Computed values

Within OFR2, YSc2Pb4 (Immm) is found to have a density of states within about 0.2 eV of the Fermi energy of 0.539 states/eV per atom.
Within DFT-PBEsol, NdNiAl2 (Cmcm) (+1% uniaxial strain along [001]) (remark: doubtful: the run may have ended in a false, metastable or unconverged electronic or spin state) is found to have a density of states within about 0.2 eV of the Fermi energy of 2.154 states/eV per atom, a spin polarisation of the electronic states near the Fermi level of 72.63 % and a max. atomic spin moment ms of 3.120 Bohr magnetons.
Sc3CP (Cmcm) was studied in r²SCAN+SOC, where its density of states within about 0.2 eV of the Fermi energy equals 0.748 states/eV per atom.
SrTlO3 (Pm-3m) was studied in optB88-vdW, where its density of states within about 0.2 eV of the Fermi energy equals 0.568 states/eV per atom.
MgZrPd2 (Cmmm) (+4.5% biaxial strain in the (100) plane) was studied in DFT (LDA), where its density of states within about 0.2 eV of the Fermi energy equals 0.752 states/eV per atom.
Ta7Mo (P4/mmm) was studied in mBEEF, where its density of states within about 0.2 eV of the Fermi energy equals 1.242 states/eV per atom.
W2C (P-31m) was studied in DFT (LDA), where its density of states within about 0.2 eV of the Fermi energy equals 0.580 states/eV per atom.
Within DFT-HSE06, Cr3Si-type Mo3Si (-3% uniaxial strain along [001]) (remark: doubtful) is found to have a density of states within about 0.2 eV of the Fermi energy of 0.358 states/eV per atom.
RbNaO6 (C2/m) was studied in DFT-PBEsol, where its density of states within about 0.2 eV of the Fermi energy equals 1.488 states/eV per atom.
Ge3PbC4 (Pm) was studied in vdW-DF2, where its density of states within about 0.2 eV of the Fermi energy equals 0.269 states/eV per atom.
SrPdAgAsSb (P4/nmm) was studied in MS-B86bl, where its density of states within about 0.2 eV of the Fermi energy equals 0.405 states/eV per atom.
Within DFT-PBEsol, VRuFe2 (P4/mmm) is found to have a density of states within about 0.2 eV of the Fermi energy of 1.065 states/eV per atom, a ⟨vF⟩ of 3.722 10⁵ m/s, a spin polarisation of the electronic states near the Fermi level of -22.60 %, a GH of 120.0 GPa, a VRH-averaged elastic modulus E of 309.9 GPa and an elastic constant C11 of 358.0 GPa.
Within PBEsol+SOC, Ge2CdBi2 (I4/mmm) (on the lattice of Sn2CdBi2) is found to have a density of states within about 0.2 eV of the Fermi energy of 0.681 states/eV per atom.
Within SCAN, B2 CoGa (Pm-3m) (remark: doubtful: the average over energy may be far from the value at the Fermi level itself, and can even change the other way) is found to have a density of states within about 0.2 eV of the Fermi energy of 0.575 states/eV per atom.
V4ZnC2As (P-6m2) (-0.75% uniaxial strain along [11-20]) was studied in DFT-HSE06, where its density of states within about 0.2 eV of the Fermi energy equals 0.364 states/eV per atom, its E(ε) − E(0) equals 0.626 meV per atom and its stress along the uniaxial loading direction (positive for tension) equals -2.431 GPa.
Ti3MoAl2 (P-3m1) (-0.75% uniaxial strain along [0001]) was studied in DFT (LDA) (remark: doubtful: the average over energy may be far from the value at the Fermi level itself, and can even change the other way), where its density of states within about 0.2 eV of the Fermi energy equals 0.478 states/eV per atom.
Within r²SCAN+rVV10, FeCo4Pt (P6/mmm) (+4.5% shear strain between [0001] and [11-20]) (remark: doubtful: the average over energy may be far from the value at the Fermi level itself, and can even change the other way) is found to have a density of states within about 0.2 eV of the Fermi energy of 0.720 states/eV per atom.
AgCSe3 (R-3c) was studied in DFT-HSE06, where its density of states within about 0.2 eV of the Fermi energy equals 0.310 states/eV per atom.
Within DFT-r2SCAN, Ir3AlB (R-3m) is found to have a density of states within about 0.2 eV of the Fermi energy of 0.571 states/eV per atom.
Fe2Pd3Ni3 (Pmmm) (-1% biaxial strain in the (001) plane) was studied in DFT (LDA), where its density of states within about 0.2 eV of the Fermi energy equals 0.866 states/eV per atom, its spin polarisation of the electronic states near the Fermi level equals -62.42 %, its max. atomic spin moment ms equals 2.995 Bohr magnetons, its magnetocrystalline anisotropy energy E_MCA (positive favors an easy axis) equals 0.036 meV per atom, its MCA energy density (+ easy axis, − easy plane) equals 0.483 MJ/m³ and its element-resolved orbital moment for the most magnetic element equals 0.063 Bohr magnetons.
Within DFT-r2SCAN, MnFe2PdNi2 (P4mm) is found to have a density of states within about 0.2 eV of the Fermi energy of 0.655 states/eV per atom, a spin polarisation of the electronic states near the Fermi level of -59.06 %, a GH of 69.48 GPa, a VRH-averaged elastic modulus E of 183.4 GPa, an elastic constant C11 of 263.1 GPa and an elastic constant C12 of 88.47 GPa.
Cs2NaZnF6 (Fm-3m) (+0.5% biaxial strain in the (111) plane) was studied in DFT-r2SCAN (remark: doubtful: the average over energy may be far from the value at the Fermi level itself, and can even change the other way), where its density of states within about 0.2 eV of the Fermi energy equals 0.911 states/eV per atom.
Within BEEF-vdW, Fe5Zn4Si (P4/mmm) is found to have a density of states within about 0.2 eV of the Fermi energy of 0.784 states/eV per atom, a spin polarisation of the electronic states near the Fermi level of -64.56 % and a max. atomic spin moment ms of 2.364 Bohr magnetons.
Within DFT-HSE06, MgLa3O (Pm-3m) (+1% uniaxial strain along [001]) is found to have a density of states within about 0.2 eV of the Fermi energy of 0.555 states/eV per atom.